Relaxed structures from a DFT study of Zr at the coincidence interface of Rh(111) with Ta-terminated WC-type TaN(0001)

They can include metastable forms and reference structures, such as a clean host or a free molecule. Learned potentials proposed many of the starting structures, and made any amorphous part.

A periodic cell (N39Rh95Ta52Zr), relaxed in r2SCAN with the first 42 atoms held:
187
Lattice="10.7495 0 0 -5.3747 9.3093 0 -5.3747 3.1031 24.1894" pbc="T T T"
Rh 2.995 0.157 0.047
Rh 0.379 0.377 0.047
Rh -3.879 7.311 0.047
N 0.799 2.875 20.367
N 3.673 3.554 20.371
N -4.192 4.278 20.402
N -1.276 5.026 20.371
N 1.623 5.718 20.35
N -6.252 6.426 20.367
N -3.349 7.147 20.393
N -0.427 7.853 20.367
N 2.473 8.575 20.371
N -5.403 9.31 20.393
N -2.502 10.007 20.393
N 0.404 10.711 20.402
N -7.465 11.475 20.402
Ta 0.372 4.586 21.834
Ta 3.23 5.201 21.834
Ta 1.268 7.368 21.834
Ta -3.751 8.821 21.839
Ta 5.277 3.033 21.867
Ta -2.529 3.896 21.867
Ta -4.65 5.93 21.858
Ta -1.665 6.715 21.858
Ta -6.618 8.068 21.858
Ta -0.798 9.489 21.858
Ta -8.628 10.225 21.867
Ta -5.806 11.045 21.858
Ta -2.97 11.681 21.858
Rh 0.361 3.271 24.041
Rh 3.103 3.512 24.026
Rh -1.027 5.54 24.026
Rh 1.623 5.718 23.971
Rh -6.376 5.848 24.041
Rh 0.135 8.035 24.041
Rh -7.955 8.103 24.026
Rh -5.049 8.054 24.039
Rh -2.438 8.081 24.039
Rh -3.767 10.329 24.039
Rh -3.614 5.725 24.094
Rh -6.501 10.251 24.094
Rh -1.139 10.488 24.094
Rh 5.684 1.818 2.131
Rh 8.346 1.878 2.129
Rh 4.308 4.122 2.13
Rh -1.101 4.195 2.126
Rh 1.639 4.166 2.114
Rh 6.964 4.152 2.131
Rh 0.274 6.485 2.121
Rh 2.964 6.504 2.116
Rh 1.665 8.842 2.123
Rh 3.006 1.798 2.164
Rh 0.287 1.901 2.166
Rh -2.464 6.483 2.163
Rh 5.601 6.469 2.174
Rh -3.748 8.819 2.235
Rh -1.016 8.787 2.17
Rh 4.33 8.874 2.161
Rh 4.321 1.048 4.343
Rh -1.056 1.083 4.338
Rh 7.011 1.057 4.321
Rh -2.407 3.409 4.324
Rh 0.285 3.401 4.302
Rh 2.958 3.392 4.336
Rh 5.641 3.383 4.323
Rh -3.768 5.717 4.346
Rh -1.059 5.727 4.331
Rh 1.624 5.718 4.316
Rh 4.286 5.71 4.335
Rh -2.417 8.046 4.339
Rh 0.3 8.03 4.327
Rh 2.984 8.051 4.3
Rh 1.624 1.074 4.365
Rh -5.107 8.044 4.368
Rh -1.062 2.611 6.502
Rh 1.601 2.627 6.53
Rh 4.289 2.628 6.51
Rh 7.001 2.615 6.484
Rh 0.288 4.941 6.53
Rh 5.656 4.944 6.512
Rh -2.377 4.953 6.516
Rh -3.743 7.27 6.527
Rh -1.05 7.282 6.522
Rh 1.628 7.267 6.521
Rh 4.301 7.252 6.53
Rh -5.106 9.59 6.537
Rh -2.417 9.604 6.526
Rh 0.277 9.593 6.513
Rh 2.964 9.571 6.499
Rh 2.948 4.95 6.552
Rh 0.254 1.799 8.73
Rh 2.932 1.849 8.715
Rh 8.331 1.789 8.656
Rh 5.617 1.879 8.653
Rh -1.056 4.114 8.716
Rh 4.321 4.2 8.709
Rh 7.047 4.178 8.656
Rh -2.408 6.513 8.701
Rh 5.695 6.492 8.732
Rh -3.755 8.818 8.716
Rh 1.591 8.843 8.702
Rh 4.307 8.779 8.709
Rh -1.104 8.894 8.73
Rh 1.644 4.132 8.766
Zr 0.275 6.491 8.818
Rh 2.992 6.492 8.764
Rh -2.375 3.269 10.835
Rh 5.722 3.475 10.815
Rh 1.507 10.398 10.825
Rh 0.352 3.31 11.027
Rh 3.068 3.514 11.04
Rh -3.618 5.68 10.97
Rh 4.344 5.815 11.034
Rh -5.061 8.014 11.007
Rh -2.403 8.07 11.008
Rh 2.799 8.057 11.027
Rh -6.537 10.258 10.964
Rh -3.787 10.349 11.008
Rh -1.11 10.507 10.973
Rh -1.037 5.523 11.099
Rh 1.654 5.694 11.146
Rh 0.169 8.085 11.068
Ta -0.435 1.734 13.205
Ta 2.407 2.367 13.213
Ta 5.288 3.039 13.201
Ta -2.529 3.896 13.207
Ta -4.64 5.934 13.211
Ta -1.668 6.739 13.227
Ta -6.616 8.071 13.207
Ta -3.753 8.824 13.206
Ta -0.809 9.506 13.224
Ta 2.12 10.229 13.2
Ta 0.368 4.584 13.26
Ta 3.243 5.192 13.257
Ta 1.274 7.364 13.259
N -2.086 2.165 14.669
N 0.801 2.872 14.705
N 3.678 3.553 14.705
N -4.189 4.285 14.672
N -1.275 5.027 14.706
N 1.625 5.718 14.733
N 4.5 6.428 14.704
N -3.35 7.151 14.673
N -0.426 7.856 14.711
N 2.474 8.577 14.701
N -5.401 9.31 14.667
N -2.503 10.008 14.674
N 0.401 10.714 14.672
Ta 2.453 2.371 16.1
Ta 5.346 3.085 16.094
Ta -2.517 3.815 16.095
Ta 0.38 4.528 16.114
Ta 3.277 5.236 16.114
Ta -4.586 5.955 16.097
Ta -1.689 6.676 16.104
Ta 1.217 7.391 16.114
Ta -6.641 8.111 16.097
Ta -3.751 8.823 16.09
Ta -0.849 9.533 16.101
Ta 2.046 10.259 16.093
Ta -5.816 10.979 16.095
N 0.797 2.852 17.537
N 3.695 3.558 17.538
N -4.17 4.283 17.537
N -1.282 5.005 17.538
N 1.624 5.718 17.541
N -6.23 6.436 17.537
N -3.344 7.151 17.535
N -0.444 7.868 17.539
N 2.46 8.592 17.537
N -5.402 9.305 17.533
N -2.507 10.01 17.535
N 0.391 10.729 17.537
N -7.472 11.454 17.536
Ta 5.344 3.083 18.98
Ta -2.519 3.814 18.98
Ta 0.379 4.529 18.967
Ta 3.276 5.235 18.966
Ta -4.587 5.954 18.975
Ta -1.691 6.675 18.973
Ta 1.216 7.391 18.967
Ta -6.641 8.11 18.972
Ta -3.751 8.822 18.973
Ta -0.85 9.532 18.975
Ta -8.704 10.258 18.979
Ta -5.817 10.979 18.974
Ta -2.922 11.68 18.973

A periodic cell (N39Rh95Ta52Zr), relaxed in r2SCAN with the first 42 atoms held:
187
Lattice="10.7495 0 0 -5.3747 9.3093 0 -5.3747 3.1031 24.1894" pbc="T T T"
Rh 2.995 0.157 0.047
Rh 0.379 0.377 0.047
Rh -3.879 7.311 0.047
N 0.799 2.875 20.367
N 3.673 3.554 20.371
N -4.192 4.278 20.402
N -1.276 5.026 20.371
N 1.623 5.718 20.35
N -6.252 6.426 20.367
N -3.349 7.147 20.393
N -0.427 7.853 20.367
N 2.473 8.575 20.371
N -5.403 9.31 20.393
N -2.502 10.007 20.393
N 0.404 10.711 20.402
N -7.465 11.475 20.402
Ta 0.372 4.586 21.834
Ta 3.23 5.201 21.834
Ta 1.268 7.368 21.834
Ta -3.751 8.821 21.839
Ta 5.277 3.033 21.867
Ta -2.529 3.896 21.867
Ta -4.65 5.93 21.858
Ta -1.665 6.715 21.858
Ta -6.618 8.068 21.858
Ta -0.798 9.489 21.858
Ta -8.628 10.225 21.867
Ta -5.806 11.045 21.858
Ta -2.97 11.681 21.858
Rh 0.361 3.271 24.041
Rh 3.103 3.512 24.026
Rh -1.027 5.54 24.026
Rh 1.623 5.718 23.971
Rh -6.376 5.848 24.041
Rh 0.135 8.035 24.041
Rh -7.955 8.103 24.026
Rh -5.049 8.054 24.039
Rh -2.438 8.081 24.039
Rh -3.767 10.329 24.039
Rh -3.614 5.725 24.094
Rh -6.501 10.251 24.094
Rh -1.139 10.488 24.094
Rh 5.685 1.816 2.123
Rh 8.35 1.877 2.124
Rh 4.304 4.124 2.129
Rh -1.096 4.196 2.13
Rh 1.636 4.168 2.119
Rh 6.965 4.154 2.124
Rh 0.276 6.484 2.119
Rh 2.962 6.505 2.12
Rh 1.667 8.836 2.129
Rh 3.002 1.797 2.162
Rh 0.291 1.901 2.169
Rh -2.461 6.487 2.163
Rh 5.597 6.473 2.169
Rh -3.75 8.823 2.241
Rh -1.015 8.783 2.17
Rh 4.333 8.873 2.162
Rh -1.073 1.096 4.308
Rh 4.342 1.058 4.307
Rh 7.013 1.059 4.317
Rh -2.409 3.409 4.318
Rh 0.285 3.415 4.335
Rh 2.96 3.389 4.335
Rh 5.643 3.382 4.318
Rh -3.773 5.696 4.308
Rh -1.061 5.727 4.335
Rh 1.624 5.719 4.321
Rh 4.289 5.712 4.335
Rh 0.298 8.031 4.334
Rh 2.973 8.042 4.334
Rh 1.626 1.076 4.365
Rh -5.105 8.044 4.366
Rh -2.399 8.039 4.366
Rh -1.069 2.612 6.503
Rh 1.604 2.623 6.543
Rh 4.294 2.625 6.5
Rh 6.998 2.617 6.484
Rh 2.959 4.945 6.547
Rh 5.661 4.942 6.503
Rh -2.392 4.955 6.5
Rh 0.285 4.95 6.548
Rh -3.742 7.265 6.519
Rh -1.049 7.286 6.541
Rh 1.625 7.265 6.547
Rh 4.313 7.251 6.542
Rh -5.108 9.594 6.519
Rh -2.407 9.611 6.52
Rh 0.278 9.605 6.503
Rh 2.968 9.58 6.5
Rh 0.238 1.831 8.721
Rh 8.328 1.789 8.651
Rh 2.943 1.887 8.711
Rh 5.615 1.88 8.651
Rh -1.041 4.151 8.712
Rh 4.315 4.199 8.713
Rh 7.05 4.183 8.651
Rh -2.358 6.493 8.71
Rh 5.685 6.466 8.719
Rh 1.595 8.814 8.713
Rh 4.284 8.782 8.711
Rh -1.054 8.864 8.72
Rh 1.621 4.166 8.765
Rh 0.278 6.5 8.765
Rh 2.97 6.497 8.764
Zr -3.752 8.824 8.799
Rh -2.367 3.294 10.815
Rh 5.724 3.478 10.818
Rh 1.518 10.395 10.816
Rh 0.332 3.329 11.018
Rh 3.05 3.506 11.039
Rh -1.006 5.594 11.039
Rh -3.622 5.697 10.957
Rh 4.339 5.798 11.017
Rh 0.2 8.038 11.017
Rh 2.829 8.063 11.039
Rh -6.523 10.278 10.957
Rh -1.104 10.499 10.958
Rh 1.624 5.721 11.12
Rh -5.097 8.009 11.074
Rh -2.373 8.065 11.073
Rh -3.781 10.396 11.075
Ta -0.442 1.732 13.211
Ta 2.418 2.384 13.23
Ta 5.289 3.035 13.199
Ta -2.534 3.885 13.198
Ta 0.373 4.581 13.25
Ta 3.234 5.204 13.25
Ta -4.642 5.922 13.211
Ta -1.665 6.698 13.23
Ta 1.263 7.37 13.249
Ta 4.115 8.073 13.23
Ta -3.752 8.821 13.22
Ta -0.799 9.5 13.211
Ta 2.113 10.234 13.198
N -2.089 2.162 14.673
N 0.801 2.875 14.705
N 3.675 3.554 14.704
N -4.191 4.281 14.673
N -1.277 5.023 14.703
N 1.623 5.719 14.727
N 4.497 6.428 14.705
N -3.351 7.147 14.674
N -0.428 7.852 14.705
N 2.472 8.577 14.703
N -5.402 9.312 14.675
N -2.502 10.005 14.675
N 0.4 10.71 14.673
Ta 2.453 2.37 16.103
Ta 5.344 3.084 16.094
Ta -2.519 3.813 16.094
Ta 0.379 4.529 16.112
Ta 3.275 5.235 16.112
Ta -4.587 5.954 16.097
Ta -1.691 6.674 16.103
Ta 1.215 7.391 16.112
Ta -6.641 8.111 16.103
Ta -3.751 8.821 16.094
Ta -0.85 9.531 16.097
Ta 2.044 10.258 16.094
Ta -5.817 10.979 16.097
N 0.796 2.853 17.537
N 3.695 3.558 17.538
N -4.171 4.282 17.536
N -1.283 5.004 17.537
N 1.623 5.718 17.538
N -6.231 6.435 17.537
N -3.345 7.149 17.535
N -0.445 7.867 17.537
N 2.458 8.592 17.538
N -5.402 9.305 17.535
N -2.507 10.009 17.535
N 0.39 10.728 17.536
N -7.473 11.454 17.536
Ta 5.344 3.083 18.979
Ta -2.519 3.814 18.979
Ta 0.379 4.529 18.966
Ta 3.275 5.235 18.966
Ta -4.587 5.953 18.975
Ta -1.691 6.674 18.973
Ta 1.216 7.39 18.966
Ta -6.641 8.11 18.973
Ta -3.752 8.821 18.974
Ta -0.85 9.531 18.975
Ta -8.704 10.258 18.979
Ta -5.817 10.979 18.975
Ta -2.922 11.679 18.973

A periodic cell (N39Rh95Ta52Zr), relaxed in r2SCAN with the first 42 atoms held:
187
Lattice="10.7495 0 0 -5.3747 9.3093 0 -5.3747 3.1031 24.1894" pbc="T T T"
Rh 2.995 0.157 0.047
Rh 0.379 0.377 0.047
Rh -3.879 7.311 0.047
N 0.799 2.875 20.367
N 3.673 3.554 20.371
N -4.192 4.278 20.402
N -1.276 5.026 20.371
N 1.623 5.718 20.35
N -6.252 6.426 20.367
N -3.349 7.147 20.393
N -0.427 7.853 20.367
N 2.473 8.575 20.371
N -5.403 9.31 20.393
N -2.502 10.007 20.393
N 0.404 10.711 20.402
N -7.465 11.475 20.402
Ta 0.372 4.586 21.834
Ta 3.23 5.201 21.834
Ta 1.268 7.368 21.834
Ta -3.751 8.821 21.839
Ta 5.277 3.033 21.867
Ta -2.529 3.896 21.867
Ta -4.65 5.93 21.858
Ta -1.665 6.715 21.858
Ta -6.618 8.068 21.858
Ta -0.798 9.489 21.858
Ta -8.628 10.225 21.867
Ta -5.806 11.045 21.858
Ta -2.97 11.681 21.858
Rh 0.361 3.271 24.041
Rh 3.103 3.512 24.026
Rh -1.027 5.54 24.026
Rh 1.623 5.718 23.971
Rh -6.376 5.848 24.041
Rh 0.135 8.035 24.041
Rh -7.955 8.103 24.026
Rh -5.049 8.054 24.039
Rh -2.438 8.081 24.039
Rh -3.767 10.329 24.039
Rh -3.614 5.725 24.094
Rh -6.501 10.251 24.094
Rh -1.139 10.488 24.094
Rh 5.685 1.829 2.125
Rh 8.353 1.887 2.123
Rh 4.308 4.134 2.132
Rh -1.099 4.206 2.121
Rh 1.641 4.176 2.118
Rh 6.963 4.165 2.131
Rh 0.278 6.496 2.115
Rh 2.967 6.513 2.12
Rh 1.669 8.848 2.124
Rh 3.008 1.807 2.162
Rh 0.292 1.905 2.167
Rh -2.464 6.496 2.163
Rh 5.601 6.482 2.177
Rh -3.749 8.829 2.237
Rh -1.014 8.796 2.177
Rh 4.334 8.881 2.166
Rh -1.054 1.097 4.34
Rh 1.613 1.104 4.337
Rh 4.325 1.066 4.338
Rh 7.031 1.083 4.286
Rh -2.404 3.421 4.316
Rh 0.288 3.431 4.33
Rh 2.963 3.406 4.336
Rh 5.644 3.397 4.325
Rh -3.766 5.733 4.346
Rh -1.057 5.723 4.301
Rh 1.626 5.735 4.321
Rh 4.291 5.726 4.337
Rh 0.303 8.047 4.329
Rh 2.974 8.056 4.334
Rh -5.1 8.06 4.375
Rh -2.395 8.054 4.367
Rh -1.06 2.632 6.511
Rh 1.609 2.645 6.532
Rh 4.296 2.645 6.515
Rh 7.004 2.63 6.475
Rh -2.378 4.968 6.498
Rh 0.29 4.968 6.533
Rh 5.664 4.961 6.516
Rh -3.728 7.289 6.542
Rh -1.036 7.29 6.519
Rh 1.623 7.287 6.549
Rh 4.311 7.271 6.544
Rh -5.095 9.612 6.528
Rh -2.406 9.629 6.527
Rh 0.291 9.626 6.495
Rh 2.966 9.601 6.498
Rh 2.959 4.968 6.551
Rh 0.263 1.818 8.73
Rh 8.333 1.815 8.65
Rh 2.927 1.911 8.713
Rh 5.628 1.942 8.655
Rh -3.691 4.203 8.66
Rh -1.029 4.167 8.7
Rh 4.322 4.23 8.715
Rh -5.036 6.516 8.739
Rh -2.375 6.512 8.7
Rh -3.768 8.839 8.716
Rh 1.632 8.835 8.704
Rh 4.322 8.808 8.716
Rh 1.63 4.191 8.771
Rh 0.304 6.49 8.76
Rh 2.975 6.526 8.768
Zr -1.065 8.887 8.791
Rh -2.363 3.326 10.806
Rh 5.733 3.537 10.848
Rh 1.509 10.43 10.817
Rh 0.344 3.343 11.013
Rh 3.053 3.56 11.036
Rh -0.991 5.628 11.015
Rh -3.605 5.726 10.971
Rh 4.339 5.859 11.03
Rh -5.062 8.053 11.023
Rh 2.816 8.091 11.041
Rh -6.539 10.3 10.957
Rh -3.783 10.382 11.015
Rh -1.105 10.607 11.037
Rh 1.629 5.75 11.129
Rh -2.423 8.111 11.064
Rh 0.203 8.061 11.068
Ta -0.438 1.727 13.206
Ta 2.401 2.371 13.213
Ta 5.287 3.032 13.211
Ta -2.535 3.878 13.197
Ta 0.368 4.58 13.245
Ta -4.642 5.924 13.211
Ta -1.668 6.696 13.224
Ta 4.131 8.063 13.218
Ta -3.768 8.821 13.22
Ta -0.815 9.478 13.223
Ta 2.114 10.217 13.195
Ta 3.238 5.194 13.252
Ta 1.277 7.359 13.262
N -2.091 2.154 14.667
N 0.798 2.87 14.702
N 3.676 3.551 14.704
N -4.192 4.276 14.672
N -1.279 5.017 14.702
N 1.624 5.714 14.728
N 4.499 6.423 14.707
N -3.353 7.143 14.674
N -0.433 7.844 14.712
N 2.471 8.569 14.705
N -5.405 9.306 14.675
N -2.506 10.003 14.672
N 0.397 10.701 14.67
Ta 2.451 2.367 16.099
Ta 5.343 3.079 16.095
Ta -2.52 3.808 16.092
Ta 0.378 4.524 16.11
Ta 3.276 5.231 16.113
Ta -4.588 5.95 16.098
Ta -1.693 6.669 16.102
Ta 1.214 7.386 16.115
Ta -6.642 8.106 16.102
Ta -3.753 8.818 16.094
Ta -0.852 9.527 16.1
Ta 2.043 10.252 16.092
Ta -5.819 10.975 16.095
N 0.796 2.85 17.536
N 3.693 3.555 17.537
N -4.171 4.279 17.536
N -1.283 5.001 17.537
N 1.622 5.715 17.539
N -6.232 6.432 17.537
N -3.346 7.147 17.535
N -0.446 7.863 17.538
N 2.458 8.589 17.538
N -5.403 9.303 17.535
N -2.508 10.007 17.535
N 0.389 10.724 17.536
N -7.474 11.451 17.535
Ta 5.343 3.081 18.979
Ta -2.519 3.812 18.979
Ta 0.378 4.527 18.966
Ta 3.275 5.233 18.966
Ta -4.588 5.952 18.975
Ta -1.691 6.673 18.973
Ta 1.215 7.389 18.967
Ta -6.642 8.109 18.973
Ta -3.752 8.82 18.974
Ta -0.851 9.53 18.975
Ta -8.705 10.256 18.979
Ta -5.818 10.977 18.974
Ta -2.923 11.678 18.972

A periodic cell (N39Rh95Ta52Zr), relaxed in r2SCAN with the first 42 atoms held:
187
Lattice="10.7495 0 0 -5.3747 9.3093 0 -5.3747 3.1031 24.1894" pbc="T T T"
Rh 2.995 0.157 0.047
Rh 0.379 0.377 0.047
Rh -3.879 7.311 0.047
N 0.799 2.875 20.367
N 3.673 3.554 20.371
N -4.192 4.278 20.402
N -1.276 5.026 20.371
N 1.623 5.718 20.35
N -6.252 6.426 20.367
N -3.349 7.147 20.393
N -0.427 7.853 20.367
N 2.473 8.575 20.371
N -5.403 9.31 20.393
N -2.502 10.007 20.393
N 0.404 10.711 20.402
N -7.465 11.475 20.402
Ta 0.372 4.586 21.834
Ta 3.23 5.201 21.834
Ta 1.268 7.368 21.834
Ta -3.751 8.821 21.839
Ta 5.277 3.033 21.867
Ta -2.529 3.896 21.867
Ta -4.65 5.93 21.858
Ta -1.665 6.715 21.858
Ta -6.618 8.068 21.858
Ta -0.798 9.489 21.858
Ta -8.628 10.225 21.867
Ta -5.806 11.045 21.858
Ta -2.97 11.681 21.858
Rh 0.361 3.271 24.041
Rh 3.103 3.512 24.026
Rh -1.027 5.54 24.026
Rh 1.623 5.718 23.971
Rh -6.376 5.848 24.041
Rh 0.135 8.035 24.041
Rh -7.955 8.103 24.026
Rh -5.049 8.054 24.039
Rh -2.438 8.081 24.039
Rh -3.767 10.329 24.039
Rh -3.614 5.725 24.094
Rh -6.501 10.251 24.094
Rh -1.139 10.488 24.094
Rh 5.681 1.817 2.125
Rh 8.345 1.877 2.129
Rh 4.3 4.127 2.124
Rh -1.103 4.195 2.125
Rh 1.632 4.171 2.115
Rh 6.96 4.155 2.122
Rh 0.272 6.49 2.119
Rh 2.959 6.509 2.121
Rh 1.663 8.842 2.13
Rh 2.999 1.799 2.169
Rh 0.284 1.898 2.168
Rh -2.467 6.491 2.162
Rh 5.593 6.478 2.174
Rh -3.759 8.827 2.237
Rh -1.018 8.79 2.172
Rh 4.326 8.877 2.168
Rh -1.063 1.087 4.344
Rh 4.314 1.054 4.338
Rh 7.003 1.062 4.323
Rh -2.416 3.413 4.319
Rh 0.261 3.432 4.298
Rh 2.951 3.396 4.33
Rh 5.65 3.397 4.287
Rh -3.776 5.719 4.337
Rh -1.066 5.73 4.333
Rh 1.616 5.723 4.321
Rh 4.28 5.714 4.336
Rh -2.407 8.02 4.337
Rh 0.289 8.037 4.336
Rh 2.963 8.044 4.336
Rh 1.618 1.08 4.367
Rh -5.112 8.049 4.375
Rh -1.074 2.624 6.501
Rh 1.594 2.639 6.53
Rh 4.292 2.639 6.49
Rh 6.986 2.627 6.475
Rh 5.651 4.947 6.501
Rh -2.396 4.959 6.51
Rh 0.275 4.953 6.535
Rh -3.747 7.275 6.529
Rh -1.058 7.289 6.533
Rh 4.298 7.253 6.545
Rh -5.106 9.599 6.54
Rh -2.418 9.61 6.519
Rh 0.262 9.615 6.516
Rh 2.952 9.584 6.511
Rh 2.948 4.949 6.55
Rh 1.61 7.268 6.552
Rh 5.637 1.893 8.647
Rh 0.199 1.8 8.719
Rh 8.308 1.795 8.66
Rh -1.049 4.147 8.704
Rh 4.325 4.242 8.71
Rh 7.035 4.189 8.653
Rh -2.386 6.527 8.709
Rh 5.695 6.503 8.739
Rh -3.781 8.81 8.722
Rh 1.573 8.827 8.716
Rh 4.3 8.79 8.716
Rh -1.084 8.854 8.726
Zr 2.911 1.884 8.782
Rh 1.602 4.213 8.757
Rh 0.256 6.512 8.773
Rh 2.953 6.516 8.766
Rh -2.38 3.296 10.813
Rh 5.707 3.492 10.823
Rh 1.494 10.4 10.835
Rh 0.341 3.312 11.012
Rh -1.005 5.58 11.026
Rh -3.62 5.699 10.958
Rh 4.33 5.842 11.031
Rh -5.072 8.023 11.029
Rh 0.16 8.037 11.042
Rh -2.418 8.107 11.01
Rh 2.794 8.076 11.035
Rh -6.556 10.275 10.975
Rh -1.121 10.522 11.028
Rh 3.057 3.57 11.078
Rh 1.613 5.736 11.123
Rh -3.84 10.333 11.061
Ta -0.434 1.729 13.211
Ta 2.414 2.359 13.222
Ta 5.286 3.039 13.208
Ta -2.531 3.888 13.196
Ta 0.369 4.582 13.243
Ta -4.642 5.924 13.209
Ta -1.669 6.708 13.208
Ta -6.616 8.069 13.214
Ta -3.749 8.804 13.223
Ta -0.793 9.478 13.229
Ta 2.111 10.226 13.204
Ta 3.236 5.207 13.257
Ta 1.275 7.372 13.253
N -2.087 2.159 14.67
N 0.803 2.871 14.702
N 3.679 3.552 14.705
N -4.188 4.281 14.673
N -1.274 5.022 14.697
N 1.625 5.717 14.727
N 4.501 6.427 14.706
N -3.347 7.144 14.674
N -0.428 7.851 14.707
N 2.474 8.575 14.705
N -5.401 9.306 14.673
N -2.499 10.001 14.677
N 0.403 10.707 14.677
Ta 2.454 2.369 16.101
Ta 5.346 3.082 16.096
Ta -2.517 3.811 16.091
Ta 0.381 4.526 16.109
Ta 3.277 5.234 16.113
Ta -4.585 5.952 16.097
Ta -1.689 6.671 16.099
Ta 1.216 7.389 16.113
Ta -6.64 8.108 16.1
Ta -3.75 8.819 16.095
Ta -0.849 9.53 16.102
Ta 2.047 10.256 16.095
Ta -5.816 10.976 16.096
N 0.798 2.852 17.536
N 3.695 3.557 17.538
N -4.169 4.281 17.536
N -1.281 5.003 17.535
N 1.624 5.717 17.539
N -6.23 6.434 17.537
N -3.343 7.148 17.535
N -0.444 7.864 17.538
N 2.46 8.59 17.538
N -5.402 9.303 17.535
N -2.507 10.009 17.536
N 0.391 10.727 17.538
N -7.471 11.453 17.536
Ta 5.344 3.082 18.98
Ta -2.518 3.813 18.979
Ta 0.379 4.528 18.965
Ta 3.276 5.234 18.966
Ta -4.586 5.953 18.974
Ta -1.69 6.673 18.972
Ta 1.216 7.39 18.966
Ta -6.641 8.109 18.973
Ta -3.751 8.82 18.974
Ta -0.85 9.531 18.976
Ta -8.704 10.257 18.98
Ta -5.817 10.978 18.974
Ta -2.922 11.679 18.973
